1. TiI4 adsorbate on a clean NiAl(110) substrate, coverage 1.08 per nm², intact: rev-vdW-DF2 (remark: at best metastable, as a reacted form is lower in r2SCAN+rVV10) shortest bond from adsorbate Ti to surface Ni 2.29 Å
2. O vacancy with added S near the amorphous SiO2/amorphous InGaZnO4 interface (model 2), 0.4 Å into the amorphous SiO2 from interface 1: hybrid DFT (HSE06) (remark: one site in one model; includes a wider rearrangement of the stack; this method missed its lab check) transition level above valence band of amorphous InGaZnO4 (+3/0) 1.13 eV, transition level above valence band of amorphous InGaZnO4 (+2/0) 1.11 eV
3. Ir35Al65 with an amorphous structure, melt-quenched, atoms at rest: PBEsol + Kubo-Greenwood (remark: the same calculation in r2SCAN missed its lab check on glasses; a learned potential made the glass) residual resistivity 226 μΩ cm
4. Cu (space group Fm-3m), P-P pair (P on Cu's site), 108-site supercell, 4.42 Å apart, on lattice sites 4.37 Å apart, sharing 2 host neighbours: PBEsol on rescaled r²SCAN geometries (remark: the same calculation in r2SCAN missed its lab check on indium's pairs in Cu and Ag) binding energy (positive if they attract) -0.040 eV
5. Br adatom defect in free-standing monolayer MoS2 (2H phase): r²SCAN+rVV10+SOC (remark: such values missed their lab check) transition level above valence band (+1/0) 0.12 eV, transition level below conduction band (+1/0) 1.61 eV, transition level relative to the vacuum level (+1/0) -6.01 eV, transition level above valence band (0/-1) 1.24 eV, transition level below conduction band (0/-1) 0.49 eV, transition level relative to the vacuum level (0/-1) -4.88 eV
6. bimolecular gas-phase abstraction step H + Ga(CH3)3 → Ga(CH2)(CH3)2 + H2: transition-state theory with Eckart tunneling on PBE0-D3(BJ)//ωB97X-D3(BJ) log10 of the rate constant in cm³ molecule⁻¹ s⁻¹ (100 °C, high-pressure limit) -12.9, log10 of the rate constant in cm³ molecule⁻¹ s⁻¹ (200 °C, high-pressure limit) -12.4, log10 of the rate constant in cm³ molecule⁻¹ s⁻¹ (300 °C, high-pressure limit) -12.0, log10 of the rate constant in cm³ molecule⁻¹ s⁻¹ (400 °C, high-pressure limit) -11.7
7. Si-N cleavage reaction in silicon nitride wet etching by aqueous HF2⁻ (model cluster Si(NHSiH3)(NH2)2-NHSiH3), 3 further explicit waters, etchant at 1 mol/L, associative path: ωB97M-V/SMD//B3LYP-D4 (remark: this method missed its lab check; in ωB97M-V/SMD it lies below a neighboring minimum, so is no barrier from that side) Gibbs energy of the third transition state relative to the separated reactants (H transfer, 25 °C) 40.6 kJ/mol
8. wurtzite AlN with Be on 25% of the cation sites and Sn on 25% of the cation sites, stress-free, one quasi-random Al24Be12Sn12N48 cell: DFT (r2SCAN) static permittivity perpendicular to c (at fixed strain) 10.55, static permittivity along c (at fixed strain) 12.27
9. bare RuAl(110) surface, surface Ru atom (bonded to H, 6 Al and 4 Ru, and to S of the adsorbate; 0.2 Å above the adsorbate-free surface's top heavy atom) beside reacted BuSH (split into C4H9S (on Ru) and H (on Ru)), coverage 1.00 per nm²: r²SCAN on r²SCAN+rVV10 geometries (remark: other products may be lower) Bader charge of Ru (ground state) -1.27 e, Bader charge of Ru (with the core hole, counting its charge) -1.21 e
10. pseudomorphic Pt on Au(110): rev-vdW-DF2 (remark: the same calculation in r2SCAN+rVV10 missed its lab check on wetting; the program warned about an electronic state) binding energy per atom of the first monolayer against free atoms (positive if bound) 5.19 eV
11. Hf0.5Zr0.5O2 (polar orthorhombic Pca2₁) doped with Al on 6.25% of the cation sublattice and charge-balanced by vacancies on 1.56% of O sites, (111) film at -2% biaxial strain, one quasi-random Hf15Zr15Al2O63 cell, uniform polarization reversal with oxygen crossing the cation planes, through Pbcm: r²SCAN+rVV10 (remark: this method missed its lab check; the polar phase is strongly distorted; real films switch at far lower fields) intrinsic coercive field from the path's steepest slope (forward) 17.1 MV/cm, intrinsic coercive field from the path's steepest slope (backward) 14.0 MV/cm
12. MoCl4 + SiH2Cl2 → MoHCl3 + SiHCl3 (gas-phase ligand exchange): transition-state theory with Eckart tunneling on CCSD(T)//ωB97X-D3(BJ) (ωB97X-V for some structures) (remark: not checked against measurements; its basis overbinds saddles with such heavy atoms, so the barrier is probably too low) log10 of the rate constant in cm³ molecule⁻¹ s⁻¹ (100 °C, high-pressure limit) -27.4, log10 of the rate constant in cm³ molecule⁻¹ s⁻¹ (200 °C, high-pressure limit) -24.7, log10 of the rate constant in cm³ molecule⁻¹ s⁻¹ (300 °C, high-pressure limit) -23.0, log10 of the rate constant in cm³ molecule⁻¹ s⁻¹ (400 °C, high-pressure limit) -21.7
13. a Si dangling bond (backed by two C and one N) near the interface of nitrided SiO2 on 4H-SiC(11-20), 0.6 Å into the 4H-SiC from interface 2, total charge 0, reaction: Si• + HF → Si-F + H: r²SCAN + harmonic transition-state theory (remark: one path at one site in one model; only H's modes are counted; no tunnelling; not checked against measurements) kinetic isotope effect on the forward rate, hydrogen over deuterium (at 125 °C) 3.6, kinetic isotope effect on the forward rate, hydrogen over deuterium (at 400 °C) 2.3, kinetic isotope effect on the reverse rate, hydrogen over deuterium (at 125 °C) 0.9, kinetic isotope effect on the reverse rate, hydrogen over deuterium (at 400 °C) 1.2
14. gas-phase dissociation RuCpCl(CO) → RuCl(CO) + Cp: r²SCAN-D4//ωB97X-D3(BJ) (remark: not checked against measurements; a ground state's spin is unsure) bond dissociation energy at 0 K 4.02 eV
15. diamond cubic Si (space group Fd-3m), Zn on Si's site next to interstitial F, charge +1, spin 1, about Cs symmetry, nucleus: Si with 3 Si at 2.32 to 2.34 Å and 1 Zn at 2.44 Å, with the most spin: hybrid DFT (HSE06) (remark: the ground state is unsure; not fully relaxed; sensitive to the k-mesh; the isotropic part lacks core polarization) principal ²⁹Si hyperfine value (smallest in size) -5.19 MHz, principal ²⁹Si hyperfine value (middle in size) -6.45 MHz, principal ²⁹Si hyperfine value (largest in size) -58.8 MHz
16. SiI3N(CH3)2* → SiI2N(CH3)2* + I* on the Si-terminated tetragonal WSi2(112) surface: r²SCAN+rVV10//rev-vdW-DF2 (remark: the same calculation in rev-vdW-DF2 missed its lab check) activation barrier from the adsorbed reactant 0.36 eV, energy of the transition state relative to the gas-phase reactant -0.89 eV
17. Si-terminated C40 TaSi2(10-11) with a flat, clean surface, cut with its top layer 0.50 Å above the next (Si/Ta) layer, primitive surface cell: PBEsol + Boltzmann transport (remark: the same calculation in r2SCAN missed its lab check on pure metals) diffuseness 1 - p of electron scattering (share of drift momentum lost, 0 if specular) 0.583, added resistivity times thickness per surface of a thick film (averaged over current directions) 23.08 μΩ cm nm, added resistivity times thickness per surface of a thick film (current along [1-210]) 16.27 μΩ cm nm, added resistivity times thickness per surface of a thick film (current along [10-1-2]) 29.83 μΩ cm nm, diffuseness 1 - p of electron scattering (share of drift momentum lost, 0 if specular) (before relaxation) 0.575, added resistivity times thickness per surface of a thick film (if it were fully diffuse) 39.60 μΩ cm nm
18. Rh(111) with adsorbed CH3C(CH2)NH2: optB88-vdW//rev-vdW-DF2 (remark: the same calculation in rev-vdW-DF2 missed its lab check on binding energies) harmonic free energy of adsorption at 10 Pa (200 °C) -0.45 eV, harmonic free energy of adsorption at 10 Pa (300 °C) -0.16 eV, harmonic free energy of adsorption at 10 Pa (400 °C) 0.12 eV
19. Al2Ti (space group Cmmm), Ti_Al defect, the 4j Al site, with the a axis shorter than b: PBEsol + defect scattering theory (remark: not checked against measurements) residual resistivity in the dilute limit (averaged over directions) 51.5 μΩ cm per at.%
20. SiH2Cl* on Ni–Si-terminated NiSi(111) with 1.9 preadsorbed Cp groups per nm², 1.54 nm² cell: rev-vdW-DF2 (remark: this method missed its lab check on clean surfaces) formation energy (against SiH4(g), HCl(g) and H2(g)) -1.83 eV
21. α-quartz O2Si (space group P3_221), Ga_Si-H_i pair, net spin 1 μB at charge -1 and 0 μB at charge -2, in a metastable form at charge -1: hybrid DFT (HSE06) (remark: one charge is never the lowest (negative U); the pair isn't bound at some charges; one vibration describes it poorly; such values missed their lab check) Huang Rhys factor (charge -1, from the geometry of charge -2) 65, effective phonon energy (charge -1, along the -1/-2 configuration coordinate) 34 meV, Huang Rhys factor (charge -2, from the geometry of charge -1) 40, effective phonon energy (charge -2, along the -1/-2 configuration coordinate) 59 meV, emission width at 0 K (hole capture at charge -2) 0.70 eV
22. bare Ru(0001), surface Ru atom (bonded to H and 9 Ru; level with the adsorbate-free surface's top heavy atom) beside reacted GaEt3 (split into C2H5Ga (on Ru) and 2 × C2H5 (on Ru)), coverage 0.99 per nm²: r²SCAN ΔSCF on r²SCAN+rVV10 geometries (remark: its lab check passed, but had no case like this; other products may be lower) core-level Ru 3d5/2 binding energy (from the Fermi level, calibrated to one measured line) 279.74 eV, core-level Ru 3d5/2 binding-energy shift (relative to the substrate's own line) -0.26 eV, initial-state part of the Ru 3d5/2 shift (relative to the substrate's own line) -0.22 eV, final-state (screening) part of the Ru 3d5/2 shift (relative to the substrate's own line) -0.04 eV
23. tetragonal (P42/nmc) HfO2 with La on 12.5% of the cation sites and F on 6.25% of the anion sites, stress-free, one quasi-random Hf28La4O60F4 cell: DFT (LDA) (remark: not checked against measurements; the tetragonal cell is distorted, and is tetragonal only on average) shortest edge of the pseudocubic cell 5.115 Å, middle edge of the pseudocubic cell 5.125 Å, longest edge of the pseudocubic cell 5.137 Å
24. bare noncrystalline Al2O3, bis(ethylcyclopentadienyl)ruthenium adsorbed, 1.11 nm² cell: transition-state theory on HSE06-D3(BJ)//r²SCAN+rVV10 (remark: not checked against measurements; includes a rearrangement of the surface; one patch of a glass that a learned potential made) Arrhenius activation energy of molecular desorption (250 °C) 1.64 eV, log10 of the rate constant of molecular desorption in s⁻¹ (150 °C) -1.2, log10 of the rate constant of molecular desorption in s⁻¹ (250 °C) 2.6, log10 of the rate constant of molecular desorption in s⁻¹ (350 °C) 5.1, log10 of the rate constant of molecular desorption in s⁻¹ (450 °C) 6.9
25. gas-phase reaction BMe2(iBu) → BHMe2 + Me2C=CH2: PBE0-D3(BJ) (remark: not checked against measurements) reaction enthalpy at 298 K 126.8 kJ/mol, reaction entropy at 298 K and 1 bar 170 J/(mol K)
26. Ca-Ti co-doped wurtzite GaN with 16.7% Ca and 16.7% Ti on the cation sites, (0001) film at +2% biaxial strain, one quasi-random Ga32Ca8Ti8N48 cell: DFT (r2SCAN) (remark: not checked against measurements) static permittivity perpendicular to c (at fixed strain) 12.51, static permittivity along c (at fixed strain) 14.53
27. monoclinic O2Zr, Al_Zr-H_i pair, charge 0, atom: Al with 6 O at 1.87 to 2.13 Å, part of the defect: r²SCAN ΔSCF (remark: such values missed their lab check, which had only other elements) core-level Al 2p binding-energy shift (relative to Al on Zr's site at charge -1) 0.15 eV, initial-state part of the Al 2p shift (relative to Al on Zr's site at charge -1) 0.13 eV, final-state (screening) part of the Al 2p shift (relative to Al on Zr's site at charge -1) 0.02 eV
28. first intermediate in the aqueous cleavage of the Si-Sn bond of SiF3-SnH3 (a cluster model of SiGeSn) by water, 3 further explicit waters, in pure water, associative path; at this point: adduct: ωB97M-V/SMD//B3LYP-D4 Si-Sn Wiberg bond order (bond to the leaving group) 0.89, intrinsic atomic orbital charge on the central Si 1.61 e, intrinsic atomic orbital charge on the leaving Sn 0.41 e, Si-O Wiberg bond order (new bond) 0.39
29. amorphous In-Ga-Zn-O (In:Ga:Zn = 1:1:4), O atom (bonded to 4 Zn; 3.23 Å from the defect) at an O vacancy (charge 0; the missing O was bonded to 4 Zn; nearest metals Zn at 1.5 Å, Zn at 1.8 Å, Zn at 1.9 Å, Zn at 3.2 Å and Zn at 3.3 Å): HSE06 on r²SCAN geometries (remark: such values missed their lab check; a learned potential made the glass) quadrupole coupling C_Q of ¹⁷O -1.88 MHz
30. AlRh (space group Pm-3m), C_i defect, under 1 bar each of CH4 and H2, if no compound forms: r²SCAN+rVV10 on rescaled r²SCAN geometries (remark: not checked against measurements) log10 of the solubility in C atoms per host atom (100 °C) -67.3, log10 of the solubility in C atoms per host atom (400 °C) -34.9, log10 of the solubility in C atoms per host atom (800 °C) -19.7
31. amorphous In-Ga-Zn-O (In:Ga:Zn = 10:1:1), Zn atom (bonded to 4 O at 1.98 to 2.15 Å), defect-free, quenched sample 1: DFT (r2SCAN) (remark: such values missed their lab check; a learned potential made the glass) quadrupole coupling C_Q of ⁶⁷Zn 24.4 MHz, field-gradient asymmetry η 0.07
32. Si–Si bond rupture in aqueous medium with HF as the etching species (silicon represented by the cluster Si(SiH3)F2–SiH3), 2 further explicit waters, etchant at 1 mol/L, associative path: ωB97M-V/SMD//B3LYP-D4 (remark: this method missed its lab check) Gibbs energy barrier at 25 °C (largest rise from the reactants or any minimum reached first) 89.2 kJ/mol, log10 of the Eyring rate per bond in s⁻¹ (25 °C, 1 mol/L of etchant) -2.8, log10 of the second-order Eyring rate constant per bond in L mol⁻¹ s⁻¹ (25 °C, dilute limit) -2.8